Within r²SCAN, RbNa2 (#74) is found to have a r2SCAN resistivity of a square wire of width 8 nm at 300 K of 46.7 μΩ·cm.
CaPdGa3 (Cmcm) was studied in r²SCAN, where its r2SCAN resistivity of a square wire of width 8 nm at 300 K equals 39.2 μΩ·cm.